First-principles data

compound & symmetry & case & theory & result \\
\hline
monoclinic Ge2SiSb3 & C2/m, No. 12 & temperature: 300, mass of: Sb, mass: 74.9 & Boltzmann equation in r2SCAN+D4, with Sb's mass set to 74.9 & coherence fraction κC/(κP + κC) at room temperature from r2SCAN BTE calculations with one element's mass modified 1.00 %; r2SCAN BTE 4ph share of heat-carrying phonon scattering at room temperature with mass substitution on one element 7.0 %; phonon MFP at 50% κL accumulation at room temperature from the r2SCAN BTE with the atomic mass of one element modified 84.9 nm; r2SCAN phonon thermal conductivity in the a direction at room temperature from Boltzmann transport theory with one element's mass artificially altered 4.39 W/(m·K); phonon thermal conductivity along the b axis at room temperature from r²SCAN Boltzmann transport calculations with the mass of one atomic species modified 19.41 W/(m·K); lattice thermal conductivity along the c axis at room temperature (BTE, r2SCAN, one element's mass modified) 5.87 W/(m·K) \\
Ca2Ru3O8 & C2/m & - & r2SCAN & volume 12.8 Å^3/atom \\
tetragonal cesium tetraperoxotantalate(V) & I-42m, No. 121 & - & r2SCAN & formation enthalpy -1.57 eV per atom \\
cubic ordered Mg0.75Cd0.25S & P-43m, No. 215 & - & HSE06 & computed Eg (direct) 3.81 eV \\